Computed values

According to DFT (PBEsol), randomly distributed substitutional Rh on Ru sites in RuAl (ruthenium aluminide) (Pm3̄m) (6.1 per 100 lattice sites, or 12% of the Ru sites) has a closest Rh···Rh contact of 2.95 Å, a d_min(Rh–Ru) of 2.96 Å, a d_min(Rh–Al) of 2.57 Å, a closest Ru···Ru contact of 2.96 Å, a d_min(Ru–Al) of 2.56 Å and a closest Al···Al contact of 2.93 Å. According to rev-vdW-DF2, the band of the torsion of OH bonded to Si (one mode per cell) at the reacting site after the step O-Ru(C5H5)* + H2O → O-Ru(OH)* + CpH (earlier: RuCp2 binds at O-H and loses Cp as CpH) on (101) surface of α-cristobalite SiO₂ with 4.9 Q³ silanols/nm² (1.6 nm² cell) (remark: not checked against measurements; the product may have lower forms) has an infrared intensity per cell for polarization perpendicular to the surface of 1.9 km/mol. At the r2SCAN+rVV10//rev-vdW-DF2 level, RhCl₃* dissociation to RhCl₂* + Cl* on C₂H₅/Rh(111) with 5.0 C₂H₅ species/nm² (1.01 nm² cell) (remark: the same calculation in rev-vdW-DF2 missed its lab check on clean surfaces' barriers; an adsorbed state may be short-lived; it may split as it lands; no saddle, and the path may rise further; the slab's lower magnetic state isn't used) shows an energy of the highest point on the proposed path relative to the adsorbed reactant of 0.21 eV. According to optB88-vdW//rev-vdW-DF2, the (CH₃)₂NNH₂* → CH₃N(CH₂)NH₂* + H* step on the (111) facet of Ir precovered with 1.9 hfac per nm² (1.61 nm² cell, hfac: hexafluoroacetylacetonate) (remark: the same calculation in rev-vdW-DF2 missed its lab check on clean surfaces' barriers) has a forward barrier Ea,fwd, referenced to the adsorbed reactant of 0.93 eV. According to rev-vdW-DF2//r2SCAN+rVV10, the reaction Si-H* + B(OiPr)3 → Si-B(OiPr)2* + iPrOH (ligand exchange on a hydrogen-ended surface) on H:Si(100)-2×1 with both atoms of every dimer singly terminated (1.18 nm² cell) (remark: not checked against measurements) has an E(TS) − E(adsorbed reactants) of 1.98 eV, a TS energy relative to isolated reactants of 1.37 eV, a reverse activation barrier Ea,r with respect to the adsorbed products of 0.66 eV and an overall barrier for reaction and desorption, taken as the largest uphill energy difference from any earlier to any later state of 1.98 eV. At the TASK level, a near-interface C_Si defect in SiO₂/4H-SiC(11̄00) (2.7 Å into the amorphous SiO2 from interface 1, at a site bonded to 4 O) (remark: one site in one model; one charge is only metastable; the same calculation in HSE06 missed its lab check) shows a (0/-2) charge transition level above the VBM of 4H-SiC of 3.00 eV. At the LAK on r2SCAN geometries level, a Ga atom (bonded to 4 O; 3.47 Å from the defect) at an O vacancy (charge 0; the missing O was bonded to 4 Zn; nearest metals Zn at 1.6 Å, Zn at 1.7 Å, Zn at 1.8 Å, Zn at 1.8 Å and Ga at 3.5 Å) in amorphous In-Ga-Zn oxide (In:Ga:Zn = 1:1:4) (remark: such values missed their lab check; a learned potential made the glass) shows a nuclear quadrupole coupling constant C_Q of ⁷¹Ga of -9.3 MHz. At the r2SCAN+rVV10 level, the band of the skeletal bend at Ge bonded to three Ge and N (mixed with the motion of the slab's own bonds; skeletal bend at N bonded to two C and Ge; one mode per cell) at the reacting site after the step Hf(NMe2)4 → Hf(NMe2)3* + NMe2* on adsorbate-free Ge(100) with tilted dimers in a p(2×2) arrangement (1.3 nm² cell) (remark: the product may have lower forms) shows a harm. freq. of 305 cm-1 and a harmonic frequency ω of the deuterated analog (D for H) of 284 cm-1. At the binary-encounter-Bethe (BEB) theory on G0W0 levels//ωB97X-D3(BJ) level, gaseous GaMe(OSiMe3) (name: methyl(trimethylsiloxo)gallium) (remark: not checked against measurements) shows a total electron-impact ionization cross section Q_ion(50 eV) of 20.3 Å², a total electron-impact ionization cross section Q_ion(70 eV) of 21.4 Å², a total electron-impact ionization cross section Q_ion(100 eV) of 20.7 Å², a total electron-impact ionization cross section Q_ion(200 eV) of 16.5 Å², a total electron-impact ionization cross section Q_ion(500 eV) of 9.83 Å² and a total electron-impact ionization cross section Q_ion(1000 eV) of 6.04 Å². At the r2SCAN+rVV10 level, a Cl atom (bonded to 2 Zn of the surface) of reacted SiH2Cl2 (split into ClFH2Si (with F from the slab, with no bond to the surface) and Cl (on Zn)) on wurtzite ZnO(101̄0) bearing 11.9 F per nm² after fluorination (coverage 0.75 per nm²) (remark: the surface is metastable, as it has a lower form; other products may be lower) shows a d_min(Cl_ads–Zn_surf) of 2.30 Å, a longest Cl–Zn bond length to the surface of 2.31 Å and a vertical position with respect to the top non-H surface atom prior to adsorption of 0.4 Å. According to r2SCAN+rVV10, a gain peak (mostly the umbrella of CH3 bonded to N) in the infrared difference spectrum (after less before, reacting groups only, field normal to the surface, 20 cm-1 line width) of the step SiMe3(NMe2) → SiMe3* + NMe2* on bare MgO(100) (1.4 nm² cell) (remark: not checked against measurements; the product may have lower forms) has an IR intensity increase ΔI per cell, as one line of the same peak height of 8.0 km/mol. At the r2SCAN+rVV10 level, Gd-substituted polar orthorhombic Hf₀.₂₅Zr₀.₇₅O₂ with Gd on 6.25% of cation sites and 1.56% of the O sites vacant to compensate it (stress-free, one quasi-random Zr23Hf7Gd2O63 cell, uniform polarization reversal with the polar and spacer layers swapping roles) (remark: 4f levels left out) shows a transition-state cell volume normalized per cation site of 34.18 Å^3 and a calculated band gap (at the transition state) of 4.05 eV. According to PBE0-D4//rev-vdW-DF2, solid Ti(C9H15N2)(C5H5)Cl2 (C9H15N2 has SMILES CC(C)c1cc(C(C)C)[n-]n1) (molecular crystal, space group P21/c, 12 formula units per primitive cell) (remark: the same calculation in rev-vdW-DF2 missed its lab check on differences between like compounds) has a static energy of sublimation ΔE_sub, phonons and molecular vibrations excluded of 113.0 kJ/mol, an enthalpy of sublimation at 298 K, estimated as the static sublimation energy minus 2RT of 108.0 kJ/mol and a D4 contribution to ΔE_sub (static) of 112.4 kJ/mol. According to r2SCAN meta-GGA, Cd dissolved in Ta₂C (tantalum hemicarbide) (P3̄m1) (rich limits set by the pure elements or spontaneous vacancies, ignoring other compounds) (remark: not checked against measurements) has an activation energy for interstitial diffusion at equilibrium under Ta-rich conditions, referenced to the most stable site of 8.62 eV and an activation energy for interstitial diffusion at equilibrium under C-rich conditions, referenced to the most stable site of 9.72 eV. According to r2SCAN meta-GGA, a freestanding (110) thin film (t = 1.44 nm) of RuSi (ruthenium monosilicide) (Pm3̄m) (7 atomic layers, 300 K, current along [001]) (remark: not checked against measurements) has a width-normalized ballistic conductance of 12.6 G₀/nm, a specific ballistic conductance Gb/A of 0.679 ×10¹⁵ S/m², a ballistic G/A as a fraction of the bulk value of 1.57 and a fraction of bulk conductivity at the same constant scattering time of 1.12. At the ωB97M-V/SMD//B3LYP-D4 level, the second transition state in the aqueous cleavage of the Y-O bond of YF2(H2O)-OY(OH)2(H2O) (a cluster model of Y2O3) by H3PO4 (3 further explicit waters, etchant at 1 mol/L, a path on which the metal first binds the new group; at this point: Y-O forms) shows an Y-O WBO (bond to leaving group) of 0.41, an IAO charge on the central Y atom of 1.44 e, an IAO charge on the leaving O of -0.84 e and a Wiberg bond order (WBO) of the forming yttrium–oxygen bond of 0.11. According to r2SCAN molecular dynamics, the recoil ejection of Ge from the surface of clean rutile GeO₂(110) surface (kick along the outward normal to the Ge atom, which has 6 Ge-O bonds to the surface and lies 1.09 Å below the highest atom, 1.07 nm² cell at 0 K, one trajectory after a recoil of 9.053 eV) (remark: may be off, as the trajectory didn't conserve energy well) has a ΔPE at 10.76 fs of 1.64 eV, a ΔPE at 25.04 fs of 2.69 eV, a ΔPE at 42.11 fs of 4.48 eV, a ΔPE at 60.11 fs of 5.42 eV, a ΔPE at 87.11 fs of 6.95 eV and a ΔPE at 132.11 fs of 7.56 eV. According to ωB97M-V/SMD//B3LYP-D4, the aqueous reaction NH2OH + H16Si10 (SMILES [SiH2]1[SiH]2[SiH2][SiH]3[SiH2][SiH]1[SiH2][SiH]([SiH2]2)[SiH2]3) → H17NOSi10 (SMILES NO[SiH]1[SiH]2[SiH2][SiH]3[SiH2][SiH]([SiH2]2)[SiH2][SiH]1[SiH2]3) + H2 (undissociated molecules at 1 mol/L in pure water, no explicit solvent) (remark: checked against only a few measurements) has a ΔG at 25 °C of -39.8 kJ/mol and an electronic reaction energy of -44.2 kJ/mol. At the RPBE//rev-vdW-DF2 level, the reaction Mo((CH3)3CN)2(N(CH3)2)2(g) + 2 SiCl4(g) + 2 H2(g) → MoSi2(s) + 2 CH3C(CH2)CH3(g) + 2 CH3NCH2(g) + N2(g) + 8 HCl(g) (remark: this method missed its lab check, putting depositions too far uphill) shows a reaction energy from total electronic energies of 6.71 eV, a reaction free energy at 200 °C with each gas at 1 bar of 0.18 eV, a reaction free energy at 300 °C with each gas at 1 bar of -1.03 eV and a reaction free energy at 400 °C with each gas at 1 bar of -2.23 eV. According to PBEsol ΔSCF on r2SCAN+rVV10 geometries, a C atom (in CH3; bonded to 3 H, and to 3 W of the surface) of the adsorbed product of the step InMe3 → InMe2* + Me* on adsorbate-free W (110) facet (coverage 0.88 per nm²) (remark: not checked against measurements; the product may have lower forms) has a C 1s CLS (ref.: C bonded to 3 H and In in InMe3 gas, WF of adsorbate-free surface added) of 0.00 eV. According to ωB97M-V/C-PCM//B3LYP-D4, the aqueous cleavage of the Sc-O bond of Sc(OH)2(H2O)-OSc(OH)2(H2O) (a cluster model of Sc2O3) by HF2⁻ (3 further explicit waters, etchant at 1 mol/L, a path on which the metal first binds the new group) (remark: this method missed its lab check; the metal has fewer neighbors than in many solids, so may react far more easily than its film; the metal may hold too few waters; ωB97M-V's barriers on metals are below measured ones; forms with a further bridge, which can be much lower, were left out) has a common logarithm of the transition-state theory (TST) rate per bond per second in 1 molar etchant at 25 °C of 1.6. According to LC-ωPBE + transition-state theory with a kT/h prefactor, an As dangling bond (backed by two Ga) near the interface of Al2O3 on As-terminated GaAs(001) (0.7 Å into the GaAs from interface 1, the upper As-terminated (001) face of GaAs against Al2O3, total charge 0, reaction: among the atoms of As• + NH3, a step that breaks As-As, Al-N and N-H and forms As-N, As-H and Al-N) (remark: one path at one site in one model; a more direct path may be much lower; the dangling bond's spin starts on another atom; more than one step, with one saddle converged; not checked against measurements) has a log10(kf/s⁻¹) with zero-point energy correction at 125 °C of -21.1, a log10(kf/s⁻¹) with zero-point energy correction at 400 °C of -7.0, a common logarithm of the zero-point-corrected back-reaction rate in s⁻¹ at 125 °C of -13.2 and a common logarithm of the zero-point-corrected back-reaction rate in s⁻¹ at 400 °C of -2.3. According to r2SCAN+rVV10, polar orthorhombic (Pca21) HfO2 with Ho on 6.25% of the cation sites and compensating vacancies on 1.56% of the O sites (stress-free, one quasi-random Hf30Ho2O63 cell) has a tr(ε^S)/3 (static, relative) of 21.0, a static dielectric constant for E ∥ a (long axis), clamped cell of 18.6, a static relative permittivity εr along the b axis at constant strain of 22.3 and a polar-axis (c) static dielectric constant, strain-clamped of 22.1. According to rev-vdW-DF2, an ordered monolayer of the amine C10H6F17N (R-NH2 → RNH2*, R = 1H,1H,2H,2H-perfluorodecyl) on bare GaN(101̄0) surface (3.04 molecules per nm², 1 per cell) (remark: this kind of calculation missed its lab check; protons moved, so the layer isn't quite the equation's product) has a film thickness from the topmost atom of the uncoated substrate to the topmost atom of the monolayer, ignoring hydrogen of 12.3 Å. According to r2SCAN meta-GGA, Be substituting for Ga adjacent to S substituting for O in β-gallia (C2/m) (charge +1, on the Ga site with 4 O at 1.84 to 1.87 Å and the O site with 3 Ga at 1.84 to 1.94 Å, atom: Be with 3 O at 1.60 to 1.65 Å and 1 S at 2.14 Å, part of the defect) has a ground-state partial charge on beryllium from Bader analysis of 1.73 e. At the r2SCAN ΔSCF on r2SCAN+rVV10 geometries level, a Si atom (in CH3Cl2Si; bonded to C and 2 Cl, and to O of the surface) of reacted SiMeCl3 (split into CH3Cl2Si (on O) and Cl (on Hf)) on amorphous HfO₂ bearing 6.7 OH groups per square nanometer (coverage 0.84 per nm²) (remark: not checked against measurements; one small patch, and a learned potential made the glass; other products may be lower) shows a core-level Si 2p3/2 binding-energy shift (relative to Si bonded to C and 3 Cl in gaseous SiMeCl3) of -1.87 eV, an initial-state part of the Si 2p3/2 shift (relative to Si bonded to C and 3 Cl in gaseous SiMeCl3) of -0.96 eV and a final-state (screening) part of the Si 2p3/2 shift (relative to Si bonded to C and 3 Cl in gaseous SiMeCl3) of -0.91 eV. At the PBEsol on r2SCAN geometries level, La on a lattice site in Zr (zirconium) (P6₃/mmc) (remark: not checked against measurements) shows a solution energy of La relative to bulk La of 0.68 eV. At the TASK level, interstitial oxygen near the interface between amorphous SiO₂ and the underlying amorphous InGaZnO₄ (3.7 Å into the amorphous InGaZnO4 from interface 1, bonded to 1 O at charge +2, bonded to 2 Ga + 1 In at charge -2) (remark: one site in one model; includes a wider rearrangement of the stack; the defect moves or rebonds away from this site; not converged with the cell's size; its depth differs with its charge; the same calculation in HSE06 missed its lab check) shows an effective correlation energy U for defect charge q = +1 of -1.56 eV and an effective correlation energy U for defect charge q = -1 of -0.29 eV. According to HSE06+D3(BJ)//r2SCAN+rVV10, Fe4 cluster adsorbed on monolayer WS₂ (lowest form found, unreacted with the surface) (remark: the same calculation in r2SCAN+rVV10 missed its lab check) has an energy gain per atom on clustering of isolated adatoms (positive if clustering is favorable) of 0.82 eV and a cluster binding energy per atom with respect to atoms in vacuum (> 0 if bound) of 1.60 eV. At the binary-encounter-Bethe (BEB) theory on G0W0 levels//ωB97X-D3(BJ) level, gaseous AlBr3(NHMe2) (name: tribromo(dimethylamine)aluminium) (remark: not checked against measurements) shows a total electron-impact ionization cross section Q_ion(100 eV) of 22.6 Å², a total electron-impact ionization cross section Q_ion(200 eV) of 17.1 Å², a total electron-impact ionization cross section Q_ion(500 eV) of 9.65 Å² and a total electron-impact ionization cross section Q_ion(1000 eV) of 5.76 Å². According to r2SCAN+rVV10, La/Ta co-doped tetragonal Hf₀.₅Zr₀.₅O₂ (P42/nmc) with 6.25% La and 6.25% Ta on the cation sites (clamped to the polar phase's (001) plane at -2% biaxial strain, in its own lowest orientation, one quasi-random Hf14Zr14La2Ta2O64 cell) (remark: this method missed its lab check) has a film energy relative to the polar orthorhombic phase (Pca2_1) film of 12.4 meV per formula unit. At the r2SCAN meta-GGA level, substitutional P on the Ni site at the coincidence-site-lattice interface between Si-terminated NiSi₂(111) and Ti-terminated TiN(111) (substituting for Ni 0.7 Å from the interface plane, one solute atom per 0.88 nm², matched at 7:12 surface cells, rotated by 10.9°, TiN strained by -2.8% and -2.8%) (remark: not checked against measurements; an idealized interface, with no sites tried inside the TiN) shows an E_seg relative to a substitutional site in bulk NiSi₂ (negative if bound) of -1.18 eV.